compound, symmetry, theory, G-modulus [GPa], E-modulus [GPa]
divanadium phosphide, Pnma, r2SCAN, 115, 294
TlBiHg4S4, F-43m, r²SCAN+rVV10, 6, 16
AsN2Na, I-42d, r2SCAN, 60, 150
iron nickel boride (FeNiB), Fmmm, r2SCAN, 130, 334